Calculated properties

* sinoite (disilicon dinitride oxide), Cr_i migration, path: the lowest for long-range travel along one line, charge +1: HSE06 (remark: not checked against measurements) migration barrier 0.34 eV, activation volume for migration (positive when the barrier increases with pressure) 5.6 Å3
* TiSi [Pnma], W migration by the vacancy mechanism, on Ti's site, paired with a vacancy of Ti, axes b < c < a: PBEsol on r2SCAN geometries (remark: not checked against measurements; activation energies built on it missed their lab check) activation energy for migration in the [010] direction 4.12 eV, upper bound on the migration barrier for three-dimensional diffusion 4.34 eV, E_saddle,max (solute hops) − E_min (solute–vacancy pair) 4.12 eV
* RuTi [Pm-3m, No. 221], vacancy-assisted Au migration, replacing ruthenium, with a ruthenium-site vacancy as its partner: RPBE on r2SCAN geometries (remark: not checked against measurements; an upper bound; activation energies built on it missed their lab check) E_m (3D) 3.78 eV, E_saddle,max (solute hops) − E_min (solute–vacancy pair) 3.57 eV
* MoC (molybdenum monocarbide) [P-6m2, No. 187], interstitial vanadium diffusion: optB86b-vdW on r2SCAN geometries (remark: not checked against measurements) migration energy in the (001) plane 1.66 eV, upper bound on the migration barrier for three-dimensional diffusion 3.00 eV, solution energy at the highest saddle point, relative to bulk V 7.98 eV
* CaF2 (calcium difluoride) [Fm-3m, No. 225], vacancy-assisted diffusion of substitutional Ti on Ca sites, path: the lowest for long-range travel, charge 0: HSE06 (remark: not checked against measurements) migration barrier 1.65 eV
* V2AlC [P63/mmc], Fe migration by the interstitial mechanism: r2SCAN (remark: not checked against measurements) migration energy in the (001) plane 0.33 eV, upper bound on the migration barrier for three-dimensional diffusion 4.74 eV, solution energy at the highest saddle point, relative to bulk Fe 3.45 eV
* HfSiO4 [I41/amd], Zn migration by the interstitial mechanism, path: the lowest for long-range travel along one line, charge 0: r2SCAN (remark: not checked against measurements) migration barrier 0.49 eV, activation volume for migration (positive when the barrier increases with pressure) -1.5 Å3, biaxial strain sensitivity of the activation energy for migration, (001) plane, tension positive -117 meV/%, strain coefficient of the migration energy under uniaxial tension along [100] -56 meV/%
* ZrSi2 (zirconium disilicide) [Cmcm, No. 63], Pt_i migration, with b the longest axis and c the shortest: optB86b-vdW on r2SCAN geometries (remark: not checked against measurements) migration energy in the (010) plane 2.51 eV, upper bound on the migration barrier for three-dimensional diffusion 5.02 eV, solution energy at the highest saddle point, relative to bulk Pt 2.15 eV
* AlCTa2 [P63/mmc, No. 194], Ag_i migration: RPBE on r2SCAN geometries (remark: not checked against measurements) migration energy in the (001) plane 0.28 eV, solution energy at the highest saddle point, relative to bulk Ag 2.59 eV
* V2N (divanadium nitride) [P-31m, No. 162], Zn_i migration: optB86b-vdW on r2SCAN geometries (remark: not checked against measurements) migration energy in the (001) plane 1.19 eV, E_m (3D) 2.47 eV, solution energy at the highest saddle point, relative to bulk Zn 6.30 eV
* HfC (hafnium(IV) carbide) [Fm-3m, No. 225], Au_i migration: r2SCAN (remark: not checked against measurements) E_m (3D) 3.23 eV, solution energy at the highest saddle point, relative to bulk Au 11.03 eV, E_int − E_min, with E_int for the true interstitial and E_min for the lowest-energy form, on a host site 2.42 eV, diffusion barrier between interstitial sites, excluding paths that rest on a host atom's site 0.80 eV
* WN [Pm-3m], Pd migration by the interstitial mechanism: PBEsol on r2SCAN geometries (remark: not checked against measurements) E_m (3D) 4.28 eV, solution energy at the highest saddle point, relative to bulk Pd 7.73 eV, E_int − E_min, with E_int for the true interstitial and E_min for the lowest-energy form, on a host site 0.76 eV, diffusion barrier between interstitial sites, excluding paths that rest on a host atom's site 3.52 eV
* Nb2N [P-31m], Pd migration by the vacancy mechanism, on Nb's site, paired with a vacancy of Nb: optB86b-vdW on r2SCAN geometries (remark: not checked against measurements; activation energies built on it missed their lab check) migration energy in the (001) plane 3.04 eV, upper bound on the migration barrier for three-dimensional diffusion 3.13 eV, E_saddle,max (solute hops) − E_min (solute–vacancy pair) 0.98 eV
* RhAl [Pm-3m], W migration by the vacancy mechanism, on Al's site, paired with a vacancy of Al: r2SCAN (remark: not checked against measurements; activation energies built on it missed their lab check) E_m (3D) 3.56 eV, E_saddle,max (solute hops) − E_min (solute–vacancy pair) 3.56 eV
* Ti5Si3 (pentatitanium trisilicide) [P63/mcm, No. 193], vacancy-assisted Cd migration, replacing titanium, with a titanium-site vacancy as its partner: optB86b-vdW on r2SCAN geometries (remark: not checked against measurements; an upper bound; activation energies built on it missed their lab check) activation energy for migration in the [001] direction 2.68 eV, upper bound on the migration barrier for three-dimensional diffusion 3.51 eV, E_saddle,max (solute hops) − E_min (solute–vacancy pair) 1.08 eV
* C (carbon) [Fd-3m, No. 227], vacancy-assisted diffusion of substitutional Te on C sites, path: the lowest for long-range travel, charge 0: PBEsol (remark: depends on the cell's size) migration barrier 10.10 eV